DFT results

Compound	Case	Method	Remark	Result
surface-hydroxylated bixbyite-structured In2O3(111) bearing 3.4 bridge-bonded OH per nm²	surface O atom (bonded to H and In, and to Hf of the adsorbate; 0.8 Å above the adsorbate-free surface's top heavy atom) beside the adsorbed product of the step O-H* + Hf(NMe2)4 → O-Hf(NMe2)3* + HNMe2, coverage 0.56 per nm²	r²SCAN+rVV10	the product may have lower forms	bond length O-H 0.96 Å; bond length O-In 2.16 Å; bond length O-Hf (to the adsorbate) 2.21 Å
gaseous Cu(OAc)2	name: bis(acetato)copper	PBE0-D3(BJ)//ωB97X-D3(BJ)	not checked against measurements	vertical ionization energy 9.51 eV; adiabatic ionization energy 8.98 eV; vertical electron affinity 0.87 eV
gaseous MoCl5(NHMe)	name: pentachloro(methylamido)molybdenum	B2GP-PLYP-D3(BJ)//ωB97X-D3(BJ)	not checked against measurements; the ion is at best metastable	adiabatic ionization energy 8.99 eV
amorphous In-Zn oxide (In:Zn = 1:5)	Zn atom (bonded to 4 O at 1.92 to 2.10 Å), defect-free, quenched sample 1	HSE06 on r²SCAN geometries	such values missed their lab check; a learned potential made the glass	quadrupole coupling C_Q of ⁶⁷Zn 19.4 MHz